- tungsten mononitride (space group #221), Nb_i: DFT (r2SCAN) Bader charge on Nb 1.76 e, magnetic moment on the Nb atom 0 μ_B, relaxation volume 8.8 Å^3, d_min(Nb-N) 2.16 angstrom